[RPBE//rev-vdW-DF2] reaction ScBr3* + SiH3* → ScBr2* + SiH3Br* on Sc/Si-terminated ScSi(010) (axes c < a < b) (remark: this method puts whole depositions too far uphill): reaction energy for separately adsorbed reactants and products = 1.76 eV
[RPBE//rev-vdW-DF2] the reaction CoF* → Co* + F* on Co/Si-terminated CoSi2(110) (remark: this method puts whole depositions too far uphill): reaction energy for separately adsorbed reactants and products = -2.09 eV
[rev-vdW-DF2] conversion of adsorbed CH₃C(O)CHCHCHCH and adsorbed oxygen into adsorbed CH₂C(O)CHCHCHCH and adsorbed OH on Pt(111) (remark: not checked against measurements): reaction energy for separately adsorbed reactants and products = -0.08 eV
[ωB97M-V//r²SCAN+rVV10] otherwise clean InAs(110) surface, reaction AsH2* → AsH* + H* (decomposition of an adsorbed fragment; the group's H moves to a surface As atom that is three or more bonds from its site) at two bonded surface atoms (In-AsH2 and As-H), 1.57 nm² cell (remark: not checked against measurements; the surface rearranged as it relaxed): ΔrE = 1.08 eV, ΔE to the best-site product found = 1.63 eV
[optB88-vdW//rev-vdW-DF2] the reaction CHCCHCC* → CHCC* + CHC* on Al-terminated NiAl(100) (remark: not checked against measurements): reaction energy for separately adsorbed reactants and products = -0.05 eV
[RPBE//rev-vdW-DF2] cleavage of iodine from surface-bound SiFI, with SiF and I both staying adsorbed, on Mo₅Si₃(110) terminated by silicon (remark: not checked against measurements): reaction energy for separately adsorbed reactants and products = -0.42 eV
[r²SCAN+rVV10] amorphous GeSe2, reaction Ge-Se + HCl → Ge-Cl + H-Se of one molecule with one Ge-Se bond, at one 2.38 Å bond picked as typical, with the attacked Ge bonded to 4 Se, and the leaving Se to 2 Ge at an angle of 80° to the bond (remark: this method missed its lab check on reaction energies; a learned potential made the glass): energy of the product minus that of the free molecule plus the empty glass = 0.26 eV
[r²SCAN+rVV10] otherwise chlorine-terminated Si(001)-2×1 surface, reaction I* + H* → HI(g) (recombinative desorption) at the two atoms of one dimer (Ge-I and Ge-H), 2.36 nm² cell (remark: not checked against measurements): reaction energy to the separated products = 2.38 eV, reaction energy with the products still adsorbed = 1.62 eV, ΔE_des (gaseous product) = 0.76 eV
[optB88-vdW//rev-vdW-DF2] reaction H2* → 2 H* on Al/Cu-terminated η2-CuAl(001) (axes b < c < a) (remark: not checked against measurements): reaction energy for separately adsorbed reactants and products = -0.46 eV
[r²SCAN+rVV10] non-crystalline Sc₂O₃, reaction Sc-O + HF → Sc-F + H-O of one molecule with one Sc-O bond, at one 2.04 Å bond picked as typical, with the attacked Sc bonded to 5 O, and the leaving O to 4 Sc at angles of 88°, 89° and 134° to the bond (remark: this method missed its lab check on reaction energies; a learned potential made the glass; other bonds change too; the search is unsure in glasses with a metal; the molecule falls apart with no barrier; the attacked bond doesn't fully break): energy of the product minus that of the free molecule plus the empty glass = -0.82 eV
[rev-vdW-DF2//r²SCAN+rVV10] bare ZrN(100), etch step *NH2 + *NH → *N + NH3(g) (NH3 forming from NH2 and a neighbouring NH; once the site has reacted with 3 HF), 1.36 nm² cell (remark: not checked against measurements; its electronic state is in doubt; other bonds change too; the initial surface may have a lower form): reaction energy to separated products at the most favourable site found = 0.69 eV
[r²SCAN+rVV10] hydroxylated anatase TiO2(001), with 4.7 terminal OH per nm², reaction O-H* + Sn(NMe2)4 → O-Sn(NMe2)3* + HNMe2 (first ligand exchange), 1.28 nm² cell (remark: not checked against measurements; other bonds change too): ΔE_rxn from the separated reactants to the separated products = -1.76 eV, reaction energy ΔE, separated reactants → adsorbed products (before desorption) = -2.27 eV, energy required to desorb the gaseous product = 0.52 eV
[r²SCAN+rVV10//rev-vdW-DF2] the reaction AlH(MeCp)* → AlH* + (MeCp)* on Al-terminated D023-ZrAl3(110) (remark: this method puts whole depositions too far uphill): reaction energy for separately adsorbed reactants and products = 0.21 eV
[optB88-vdW//rev-vdW-DF2] the reaction CHC(O)CO* → CHCO* + CO* on Ir(100) (remark: not checked against measurements): reaction energy for separately adsorbed reactants and products = -1.45 eV
[r²SCAN+rVV10//rev-vdW-DF2] the reaction CH2CHNH2* → CHCHNH2* + H* on Ni/Si-terminated NiSi(010) (axes b < a < c) (remark: not checked against measurements): reaction energy for separately adsorbed reactants and products = 0.52 eV
[rev-vdW-DF2] reaction Hf(MeCp)2(NH2)* → Hf(MeCp)(NH2)* + (MeCp)* on Hf/N-terminated HfN(100) (remark: this method puts whole depositions too far uphill): reaction energy for separately adsorbed reactants and products = -0.49 eV
[RPBE//rev-vdW-DF2] the reaction SiF2I* → SiFI* + F* on Si/Ti-terminated Ti5Si3(0001) (remark: not checked against measurements; the program warned about an electronic state): reaction energy for separately adsorbed reactants and products = -0.82 eV
[rev-vdW-DF2] reaction Rh(EtCp)(cod)* + O* → Rh(cyclo[C(CHCH3)CHCHCHCH])(cod)* + OH* on Rh(100), cod: 1,5-cyclooctadiene (remark: this method puts whole depositions too far uphill; an adsorbed state has a lower form, perhaps behind a barrier; an adsorbate's ring lies on the surface, and has nearly left its metal): reaction energy for separately adsorbed reactants and products = -2.08 eV
[r²SCAN+rVV10//rev-vdW-DF2] SiH₃Cl* dissociation to SiH₂Cl* + H* on the (101̄2) face of Si-terminated NbSi₂ carrying 7.8 CH₃ per nm², 1.53 nm² cell (remark: not checked against measurements; the surface itself rearranges; the layer rearranges into a higher form than its reference, and a lower one may exist; may include a further rebuilding of the surface): reaction energy for separately adsorbed reactants and products = -0.45 eV
[RPBE//rev-vdW-DF2] decomposition of WO₂Cl* to WO₂* + Cl* over silicon-terminated tetragonal WSi₂(112) with preadsorbed oxygen (12.9 atoms/nm²), 1.24 nm² cell (remark: this method puts whole depositions too far uphill; the surface itself rearranges; the layer rearranges into a higher form than its reference, and a lower one may exist; may include a further rebuilding of the surface): reaction energy for separately adsorbed reactants and products = -0.05 eV
[rev-vdW-DF2] reaction RuF* → Ru* + F* on Ru/Si-terminated CsCl-type RuSi(110) precovered with 4.1 F per nm², 0.97 nm² cell (remark: this method puts whole depositions too far uphill; the surface itself rearranges): reaction energy for separately adsorbed reactants and products = 0.21 eV
[RPBE//rev-vdW-DF2] SiH₃CH₃* dissociation to SiH₂CH₃* + H* on the (110) face of Si-terminated Mo₃Si carrying 3.7 PF₃ per nm², 1.35 nm² cell (remark: not checked against measurements; the layer rearranges into a higher form than its reference, and a lower one may exist): reaction energy for separately adsorbed reactants and products = -0.02 eV
[rev-vdW-DF2//r²SCAN+rVV10] otherwise clean GaAs(110) surface, reaction H* + H* → H2(g) (recombinative desorption) at two bonded surface atoms (Ga-H and Bi-H), 1.35 nm² cell (remark: not checked against measurements): ΔE_rxn (separated products) = -0.60 eV, ΔE_rxn (adsorbed products, before desorption) = -0.64 eV, energy required to desorb the gaseous product = 0.04 eV
[RPBE//rev-vdW-DF2] reaction AlH(CH3)2* → Al(CH3)2* + H* on Al-terminated θ-CuAl2(001) precovered with 2.2 dmap per nm², 1.83 nm² cell, dmap: 1-dimethylamino-2-propoxide (remark: this method puts whole depositions too far uphill; the layer rearranges into a higher form than its reference, and a lower one may exist; the surface itself rearranges): reaction energy for separately adsorbed reactants and products = 0.59 eV
[rev-vdW-DF2] reaction Ni(acac)* → Ni(CH3C(O)CHC(CH2)O)* + H* on Al-terminated Ni2Al3(10-11), acac: acetylacetonate (remark: this method puts whole depositions too far uphill): reaction energy for separately adsorbed reactants and products = 0.00 eV
[optB88-vdW//rev-vdW-DF2] the reaction CoCp2* + H* → Co(Cp)* + CpH* on Co(0001) (remark: this method puts whole depositions too far uphill): reaction energy for separately adsorbed reactants and products = -0.91 eV
[r²SCAN+rVV10//rev-vdW-DF2] surface reaction SiH₃Cl* → SiH₂Cl* + H* on nickel-terminated δ-Ni₂Si(100) (axes b < a < c) precovered with 13.4 silicon atoms/nm², 1.05 nm² cell (remark: not checked against measurements; the surface itself rearranges): reaction energy for separately adsorbed reactants and products = -1.84 eV
[HSE06-D3(BJ)//r²SCAN+rVV10 with a CCSD(T) cluster correction] amorphous Si3N4 with 4.3 NH2 and 4.3 NH per nm², etch step (*N)3Si(NH2) + HF(g) → (*N)3SiF + NH3(g) (HF replacing NH2, with a neighbouring group of the surface as the proton's relay), at the Si that starts bonded to N at 1.72, N at 1.75, N at 1.77 and N at 1.77 Å, whose 1.72 Å bond breaks, 1.16 nm² cell (remark: not checked against measurements; its edge-sharing tetrahedra may be unusually reactive; one patch of a glass that a learned potential made; one site of one small amorphous model; the surface is metastable, as it has a lower form): ΔE (separated reactants → separated products) = -1.00 eV, energy of the adsorbed products relative to the separated reactants = -1.21 eV, E_des of the gaseous product = 0.22 eV
[RPBE//r²SCAN+rVV10] hydroxylated α-Al₂O₃(0001), with 15.3 bridging OH per nm², reaction O-H* + Al2Cl6 → O-Al2Cl5* + HCl (first ligand exchange), 1.37 nm² cell (remark: not checked against measurements; other bonds change too): ΔE_rxn (separated reactants → separated products) = -0.79 eV, ΔE (separated reactants → adsorbed products, before desorption) = -0.91 eV, ΔE_des (gaseous product) = 0.13 eV
[PBE0-D3(BJ) on r²SCAN+rVV10 geometries] non-crystalline Ta₃N₅, reaction Ta-N + CH3OH → Ta-OCH3 + H-N of one molecule with one Ta-N bond, at one 2.09 Å bond picked as typical, with the attacked Ta bonded to 5 N, and the leaving N to 4 Ta at angles of 97°, 99° and 148° to the bond (remark: the same calculation in r2SCAN+rVV10 missed its lab check on reaction energies; a learned potential made the glass; other bonds change too; the search is unsure in glasses with a metal; the molecule splits at another bond first; the attacked bond doesn't fully break): energy of the product minus that of the free molecule plus the empty glass = 2.22 eV
[r²SCAN+rVV10] (2×1)-reconstructed Si(100) surface with each dimer atom capped by a single Cl, etch step (*Si)2(*SiCl)SiCl + ClF(g) → (*Si)2SiClF + *SiCl2 (ClF breaking the Si-Si dimer bond), 1.18 nm² cell (remark: not checked against measurements; the molecule's second half may instead land elsewhere or escape): energy change on forming the product from the separated reactants = -3.85 eV
[RPBE//r²SCAN+rVV10] Ge(110) surface with each topmost Ge atom bonded to one H atom, etch step (*Ge)(*GeH)2Ge• + Cl2(g) → (*Ge)(*GeH)2GeCl + Cl(g) (the dangling bond taking Cl from Cl2), 1.36 nm² cell (remark: not checked against measurements; other bonds change too; without the halogen atom's spin-orbit coupling): ΔE (separated reactants → separated products) = -0.74 eV, energy of the adsorbed products relative to the separated reactants = -2.13 eV